Zn2SeTe(11-20) surface (#156), t_film = 8.4 Å | HSE06@PBE | conduction band minimum below the vacuum level: 3.5 eV
Ti2SiGeO8 (#71), neutral V(Ti), 36-atom supercell | r2SCAN | mean outward relaxation of the nearest neighbours around the defect: 0.105 Å | largest displacement of a host atom: 0.274 Å